Calculated properties

Task: estimate the DFT-r2SCAN result for YAgCuIn in #216.
Answer: crystallographic density Dx 7.967 g/cc, mean NN distance 2.939 Å, a 6.788 Å and average distance from the Y site to its 8 nearest neighbors 2.939 Å

Task: estimate the Stillinger-Weber (force field) result for Cd2Hg2ZnSe5 in R3m (+2.4% biaxial strain in the (10-10) plane).
Answer: lowest zone-center optical phonon frequency (negative if imaginary) 31.08 cm-1